Calculated properties

According to LDA, Ag2TiCl6 [R-3] (remark: doubtful: it includes the strain energy of another functional's geometry) has an energy of formation of -1.21 eV per atom. At the TM level, VPd6In [P4/mmm] (remark: doubtful: it includes the strain energy of another functional's geometry) shows an energy of formation of -0.38 eV per atom.